Q: What does VASP (PBE) and PyCCE give for diamond NV⁻ (cap Ge, [¹³C] = 3.55%)?
A: The ¹³C Fermi contact term at C1 is 101 MHz, the nuclear-spin memory qubits per defect center is 1.04, the T2,Ramsey is 0.852 µs and the T2 (Hahn echo) is 0.287 ms.